HSE06 run on AlCuAg₂ (space group P4mm), (110) face, 6.4 Å thick finished: calculated energy gap = 0.00 eV
HISS run on ZrZn₂Ge₂ (space group Cmcm), (001) face, 5.7 Å thick (remark: doubtful: it includes the strain energy of another functional's geometry) finished: E_surf = 1.49 J/m2
GGA-PBEsol run on VZrHf₅Sb₂ (space group Amm2) finished: incompressibility = 120 GPa
mTASK run on ordered In₀.₅Al₀.₂₅Ga₀.₂₅S₀.₂₅Se₀.₇₅ (space group Pm) finished: reciprocal of the direction-averaged inverse hole effective mass = 0.494 m_e
vdW-DF2 run on Sr₂NF (space group Fd3̄m) finished: calculated direct band gap = 1.202 eV
r²SCAN run on Zn3N2 (space group Ia-3), Ga substituting for Zn, 1 in 24 finished: unit cell dimension a = 9.741 Å, mean dopant-site bond length (CN = 4) = 1.994 Å, relative change in mean atomic volume = 0.767 %
GGA-PBEsol run on Ba3Ca (space group P-6m2), (11-20) surface, 6.3 Å film (remark: doubtful: a label or description may not fit the structure that was computed) finished: vacuum work function = 2.44 eV
HISS run on ordered Rb₀.₅K₀.₅SbS₂ (space group C2), (100) face, 19.0 Å thick finished: calculated direct band gap = 2.702 eV
HSE06 run on CoAsS (space group Pca2₁), (010) face, 5.5 Å thick finished: calculated direct band gap = 1.292 eV
r²SCAN run on Bi₂Sc₆SbSe₃ (space group C2/m) finished: E_form = -1.36 eV per atom
r²SCAN run on zinc-blende AlAs (space group F4̄3m), P-on-Al substitution (P_Al), sublattice concentration 1/27 finished: unit cell dimension a = 5.684 Å, mean dopant-site bond length (CN = 4) = 2.525 Å, relative change in mean atomic volume = 0.325 %
r2SCAN+D3(BJ)+SOC run on La2Au3Al4Ge (space group P-4m2), neutral Al vacancy (site 2 of 3), 30-atom cell, from the pure elements (remark: doubtful: it includes the strain energy of another functional's geometry) finished: formation enthalpy = 2.42 eV
r2SCAN+D3(BJ) run on Pt3TeSe5 (space group R3), sheet, 1 layer (remark: doubtful) finished: VBM depth below vacuum = 5.88 eV
r²SCAN run on In8P7As (space group Amm2), neutral As-on-In antisite (site 1 of 6), 32-atom cell finished: mean outward displacement of first-shell atoms from the defect site = -0.010 Å, max. displacement of host atoms = 0.016 Å
LDA run on Y2Cu3Ga2 (space group C2/m) finished: E_form = -0.43 eV per atom
MACE-MPA-0 (machine-learned potential) run on Fe₁₀B₄GaGe (space group I422) finished: G_H = 101.5 GPa, Young's modulus E in the Hill approximation = 258.6 GPa, frequency of the highest optical mode at Γ in the computed cell = 559.6 cm^-1, E_mix (ref. Fe₅B₂Ga and Fe₅B₂Ge, both I4/mcm) = -1.828 meV atom⁻¹, ν_VRH = 0.275, longitudinal sound speed in the polycrystalline material = 6.537 km s⁻¹
r²SCAN run on Hf2MoTi2S5Se5 (space group Cm) finished: net magnetization = 0.12 Bohr magnetons per atom
r2SCAN+SOC run on ordered Ge₀.₅Si₆.₅C (space group Cm), In-on-Si substitution (In_Si) (site 1 of 10), sublattice concentration 1/26 finished: DOS near E_F (about ±0.4 eV) = 0.120 states/eV per atom
RS-DDH run on NbAlLu₂O₇ (space group Cm), neutral vacant O site (Va_O) (site 2 of 5), calculated in a cell of 33 atoms finished: calculated E_gap (HOMO-LUMO) = 3.461 eV
HISS run on dittmarite-type KH₂NiPO₅, (100) face, 8.3 Å thick finished: calculated energy gap = 5.44 eV
PET-OMat-S (machine-learned potential) run on Ti₅ZrN (space group Cm) finished: average volume per atom = 16.3 Å3/atom
M08-HX run on Al₂Ga₄AsSb₅ (space group P1) finished: calculated largest gap near E_F = 2.755 eV, calculated E_gap (HOMO-LUMO) = 2.755 eV
HSEsol+SOC run on HfZrMoIr (space group F-43m), (110) surface, 9.2 Å film (remark: doubtful: it includes the strain energy of another functional's geometry) finished: E_surf = 2.70 J/m2
optPBE-vdW run on Hf2Nb2Zn (space group I4/mmm), (110) surface, 4.7 Å film finished: DOS near E_F (about ±0.2 eV) = 1.184 states/eV per atom
r²SCAN run on Ga₆InP₂As₅ (space group Imm2) finished: unit cell dimension a = 4.001 Å, cell length b = 4.008 Å, c = 39.79 Å
AM05 run on Ge₇Si₄C₃ (space group R3m), neutral vacant Ge site (Va_Ge) (site 2 of 7), supercell size: 42 atoms, reference: pure elements (remark: doubtful: it includes the strain energy of another functional's geometry) finished: formation enthalpy = 0.87 eV
GGA-PBEsol run on RhPdSrGe₂ (space group P4/nmm), neutral Ge on the Rh site (Ge_Rh), supercell size: 30 atoms, reference: pure elements (remark: doubtful) finished: formation enthalpy = 1.50 eV
DD-r2SCANH run on Li₃SbO₄ (space group P2/c), S-on-O substitution (S_O) (6-fold site), with 12.5% sulfur finished: calculated largest gap near E_F = 4.906 eV, calculated E_gap (HOMO-LUMO) = 4.906 eV
r2SCAN+rVV10 run on BeSr₃N₂O (space group P4/mmm), (110) face, 7.9 Å thick finished: E_surf = 0.75 J/m2
HISS run on CuMnBiSe3 (space group P21/m) (remark: not the ground state) finished: net magnetization = 0.83 Bohr magnetons per atom
r²SCAN run on AuPd₅ (space group C2/m), (010) face, 4.1 Å thick finished: E_surf = 1.76 J/m2
r²SCAN run on InGaZnO4 (space group R3m), neutral Zn interstitial, 28-atom cell, from the pure elements finished: formation enthalpy = 4.11 eV